According to r2SCAN+U, hexagonal FeInO₃ (space group No. 194) has a magnetization M of 0.00 Bohr magnetons per atom.

When CaCO3 (marble (calcite), R-3c) is measured, the formation enthalpy is -2.502 eV/atom (298 K). At the r2SCAN level, CaCO3 (space group P-1) shows a formation energy per atom of -2.43 eV per atom.

At the RPBE level, the CuIn₂AsTe₂(010) surface (space group No. 9) (remark: relaxed again to a volume 9% larger than its try's) shows an Ead of H using RPBE of 0.18 eV.

At the r2SCAN level, the (111) surface of Ti3MnB4 (space group Pmmm) shows an E_vac − EF of 4.32 eV.

According to r2SCAN, Y₂NiZn (space group No. 225) has a G of 35 GPa and a Young modulus of 91 GPa.

At the r2SCAN, with a whole hole level, HfNb₃N₆ (space group No. 11) (element: N, hole: whole) shows a first-inflection energy of the nitrogen K absorption edge with a full 1s core hole of 396.4 eV, a position of the first N K-edge XANES peak (full core hole) of 398.1 eV, a σ_abs at the first N K-edge XAS peak (FCH) of 1.096 Mb and a photon energy of the most intense N 1s NEXAFS resonance with a full core hole of 402.4 eV.

According to HSE06+D3, HgIn₄As₄Se (space group No. 160) has an average volume per atom of 27.5 Å^3/atom.

According to r2SCAN, TiSn₂O₄ (space group No. 135) has a magnetization M of 0.00 Bohr magnetons per atom.

At the r2SCAN level, the CaHoGaO₄(121) surface (space group No. 62) shows a γ_surf of 1.16 J/m2.

According to PBE0, barium zinc niobium oxide (space group No. 164) has a magnetization M of 0.00 Bohr magnetons per atom.

According to r2SCAN, Cs₂AlHF₄ (space group No. 62) has a formation energy per atom of -2.86 eV per atom.

According to r2SCAN+rVV10, Sc₄SeS₄ (space group No. 12) has an elongation of the crystal's equilibrium form of 1.05, a flatness of the Wulff polyhedron of 1.038, a Wulff area fraction of the main facet family of 62 %, an area-averaged γ of the equilibrium crystal shape (ECS) of 0.71 J/m2, a formation energy at a particle size of 5 nm of -2.023 eV per atom and a degree of sphericity of the equilibrium crystal habit of 0.83.

At the r2SCAN+rVV10 level, the (20-1) surface of FeRhSb6 (space group C2/m) shows a γ_surf of 1.09 J/m2.

According to r2SCAN+rVV10, MgGa₂SnAs₄ (space group No. 82) has a G of 34 GPa and a Young modulus of 86 GPa.

According to r2SCAN, the Ti₂VC₃(101̄2) surface (space group No. 164) has a γ_surf of 1.54 J/m2.

At the r2SCAN level, a (211) slab of potassium chlorate(VII) (space group No. 62) shows a γ_surf of 0.18 J/m2.